Calculated properties

Calculations on intermetallic La2PdCu (space group P4/mmm) with PBEsol yield a density of states within about 0.2 eV of the Fermi energy of 1.025 states/eV per atom, a mean Fermi speed of 3.892 10⁵ m/s, a shear modulus (VRH average) of 14.38 GPa, an isotropic Young's modulus in the Voigt–Reuss–Hill (VRH) scheme of 40.22 GPa, an elastic constant C11 of 88.65 GPa and an elastic constant C12 of 58.04 GPa. Calculations on NbWGe (space group P-62m) with revTPSS yield a density of states within about 0.2 eV of the Fermi energy of 0.391 states/eV per atom. With SCAN, we obtain for Hf3CN2 (space group Immm) (in the Ti3CN2 lattice) a density of states within about 0.2 eV of the Fermi energy of 0.206 states/eV per atom. With AM05, we obtain for intermetallic Sr2PdCu (space group R3m) (-3% (11-20) biaxial strain) a density of states within about 0.2 eV of the Fermi energy of 0.650 states/eV per atom and a mean Fermi speed of 4.612 10⁵ m/s. With LDA, we obtain for V3RuN (vanadium ruthenium nitride) (space group Pm-3m) a density of states within about 0.2 eV of the Fermi energy of 0.805 states/eV per atom. With LDA (VWN), we obtain for intermetallic Sc2RuNi (space group P4/mmm) a density of states within about 0.2 eV of the Fermi energy of 0.403 states/eV per atom and a mean Fermi speed of 4.367 10⁵ m/s. Calculations on NbSi4C5 (space group I-4m2) with PBEsol yield a density of states within about 0.2 eV of the Fermi energy of 0.273 states/eV per atom, a shear modulus (VRH average) of 108.3 GPa, an isotropic Young's modulus in the Voigt–Reuss–Hill (VRH) scheme of 277.7 GPa, an elastic constant C11 of 434.9 GPa, an elastic constant C12 of 46.68 GPa and an elastic constant C13 of 147.3 GPa. Calculations on BaZnGeSi2 (space group I-4m2) with r²SCAN yield a density of states within about 0.2 eV of the Fermi energy of 0.328 states/eV per atom, an intraband plasma frequency ω_p (isotropic average) of 4.600 eV, a ħω_p,ab of 5.526 eV, a c-axis unscreened plasma energy of 1.551 eV, a direction-averaged ρλ of 18.11 10⁻¹⁶ Ω m² and a ρ_0λ within the basal plane of 12.85 10⁻¹⁶ Ω m². Calculations on L12 TiIr3 (space group Pm-3m) with PBEsol yield a density of states within about 0.2 eV of the Fermi energy of 0.668 states/eV per atom, a mean Fermi speed of 4.886 10⁵ m/s, a shear modulus (VRH average) of 190.2 GPa, an isotropic Young's modulus in the Voigt–Reuss–Hill (VRH) scheme of 478.2 GPa, an elastic constant C11 of 492.3 GPa and an elastic constant C12 of 246.1 GPa. Calculations on Sn2S3Te (space group Pm) with r2SCAN+rVV10 yield a density of states within about 0.2 eV of the Fermi energy of 0.117 states/eV per atom. Calculations on intermetallic Ti2VSn (space group P4/mmm) (in the Ti2TaSn lattice) with LDA yield a density of states within about 0.2 eV of the Fermi energy of 0.952 states/eV per atom and a mean Fermi speed of 2.595 10⁵ m/s. With MS-PBEl, we obtain for intermetallic NiCu2Sn2 (space group P-6m2) a density of states within about 0.2 eV of the Fermi energy of 0.250 states/eV per atom. With HISS+SOC, we obtain for intermetallic Ti2IrAg (space group P4/mmm) (in the Sc2IrAg lattice) a density of states within about 0.2 eV of the Fermi energy of 0.279 states/eV per atom and a mean Fermi speed of 2.708 10⁵ m/s. With LDA, we obtain for Mn4Fe2GeSi (space group P-4m2) (under 8 GPa) (remark: doubtful) a density of states within about 0.2 eV of the Fermi energy of 0.409 states/eV per atom, a spin polarization P close to the Fermi level of 80.03 % and a maximum local spin moment of 2.837 μB. With r²SCAN, we obtain for intermetallic AgCu (space group P4/nmm) a density of states within about 0.2 eV of the Fermi energy of 0.271 states/eV per atom, a mean Fermi speed of 11.25 10⁵ m/s, an intraband plasma frequency ω_p (isotropic average) of 8.775 eV, a ħω_p,ab of 8.991 eV, a c-axis unscreened plasma energy of 8.326 eV and a direction-averaged ρλ of 7.979 10⁻¹⁶ Ω m². Calculations on intermetallic MnNi5 (space group Cmmm) (sheared by +3.38% between the [100] and [010] axes) with HISS yield a density of states within about 0.2 eV of the Fermi energy of 0.248 states/eV per atom, a spin polarization P close to the Fermi level of -8.86 % and a maximum local spin moment of 4.309 μB.